Computed values

[HSE06 on r2SCAN geometries] amorphous InGaZnO4 (cooled at 3 K/ps), O atom (bonded to 1 In, 2 Ga and 1 Zn; 2.83 Å from the defect) at an O vacancy (charge +2; the missing O was bonded to 1 In, 1 Ga and 2 Zn; nearest metals Zn at 2.2 Å, In at 2.5 Å, Ga at 2.7 Å, Zn at 3.0 Å and In at 3.5 Å) (remark: such values missed their lab check; a learned potential made the glass; includes a lasting rearrangement of the glass): quadrupole coupling C_Q of ¹⁷O = 3.16 MHz